Calculated properties

| crystal | system | method | remark | isotropic ¹⁷O hyperfine coupling [MHz] | principal ¹⁷O hyperfine value (smallest in size) [MHz] | principal ¹⁷O hyperfine value (middle in size) [MHz] | principal ¹⁷O hyperfine value (largest in size) [MHz] |
|---|---|---|---|---|---|---|---|
| InGaZnO₄ (amorphous) | O atom (neighbours Ga at 1.81 Å (which has 4 O), Zn at 1.95 Å (4 O), In at 2.06 Å (4 O); 2.67 Å from the defect) at an O vacancy (charge +1; the missing O was bonded to 2 In and 1 Zn; nearest metals In at 1.9 Å, In at 1.9 Å, Zn at 2.9 Å, Zn at 3.4 Å and Ga at 3.6 Å) | HSE06 on r²SCAN geometries | not checked against measurements; a learned potential made the glass; this form is never the stable one in HSE06 | -41.2 | -28.5 | -28.6 | -66.4 |
| amorphous In-Ga-Zn-O (In:Ga:Zn = 1:2:1) | O atom (neighbours Ga at 1.84 Å (which has 4 O), Zn at 2.02 Å (4 O), In at 2.19 Å (6 O), In at 2.46 Å (5 O); 2.84 Å from the defect) at an O vacancy (charge +1; the missing O was bonded to 1 In, 1 Ga and 1 Zn; nearest metals In at 1.9 Å, Zn at 2.0 Å, Ga at 2.7 Å, Zn at 3.4 Å and Ga at 3.5 Å) | HSE06 on r²SCAN geometries | not checked against measurements; a learned potential made the glass; it may ionize in a larger cell; this form is never the stable one in HSE06 | -100 | -89.0 | -90.0 | -120 |